Computed values

zircon-type bismuth vanadate
functional: SCAN
formation enthalpy: -2.06 eV per atom

LaCuOSe (lanthanum copper oxyselenide) (#129)
functional: rev-vdW-DF2
formation enthalpy: -2.11 eV per atom